compound & space group & method & result \\
\hline
orthorhombic YNi2Al & #59 & r2SCAN & unscreened plasma energy of free electrons 4.56 eV; least unscreened plasma energy over polarisations 3.04 eV; lowest plasmon 13.68 eV; plasmonic quality −ε1/ε2 at 633 nm 0.53; sunlight absorbed by an opaque piece 36 %; daylight through a 10 nm film 32 % \\
tetragonal Y5Ru2Sb & #140 & r2SCAN & unscreened plasma energy of free electrons 2.48 eV; least unscreened plasma energy over polarisations 2.29 eV; lowest plasmon 12.34 eV; sunlight absorbed by an opaque piece 44 %; daylight through a 10 nm film 26 %; width of hyperbolic range 0.00 eV \\
LaNi2Cu2 & I4/mmm & r2SCAN & unscreened plasma energy of free electrons 4.08 eV; least unscreened plasma energy over polarisations 3.65 eV; lowest plasmon 11.12 eV; sunlight absorbed by an opaque piece 41 %; daylight through a 10 nm film 20 %; width of hyperbolic range 0.00 eV \\
Sc8Te & I4/mmm & r2SCAN & unscreened plasma energy of free electrons 1.75 eV; lowest plasmon 13.99 eV; plasmonic quality −ε1/ε2 at 633 nm 0.18; sunlight absorbed by an opaque piece 44 %; daylight through a 10 nm film 33 %; width of hyperbolic range 0.00 eV \\